Calculated properties

rev-vdW-DF2 run on reaction Hf(CH3)2Cp2* → Hf(CH3)2(Cp)* + (Cp)* on Hf/N-terminated HfN(100) (remark: the saddle is mainly another motion than the bond's breaking) finished: Hf–C distance in the transition state, breaking bond = 2.41 Å, magnitude of the imaginary frequency at the transition state in the rigid-slab approximation = 43 1/cm, net QTAIM charge on the adsorbate in the transition state = -0.74 e, ΔE_ZPE‡ for the forward reaction = -0.07 eV